- amorphous SiO2 with a methylated surface, used as a model of SiOCH, having 2.8 Si-CH3 and 1.4 OH per square nanometer, inhibitor layer of (dimethylamino)dimethyl(octyl)silane (bound by SiMe2(nOct)(NMe2) + H* → SiC10H23* + C2H7N), cell footprint 1.45 nm²: optB88-vdW//r²SCAN+rVV10 (remark: r2SCAN+rVV10 missed its lab check on layers' densities and losses; one more molecule would fit; one patch of a glass that a learned potential made; the slab may have a lower form) reaction energy per newly adsorbed molecule as the surface density rises from 0 to 0.7 molecules/nm² -1.56 eV, reaction energy per newly adsorbed molecule as the surface density rises from 0.7 to 1.4 molecules/nm² -0.52 eV